Computed values

the reaction CH3NH* → CH3* + NH* on Si-terminated IrSi(011) (axes b < a < c); optB88-vdW//rev-vdW-DF2 (remark: not checked against measurements); energy of reaction with all species adsorbed separately 0.40 eV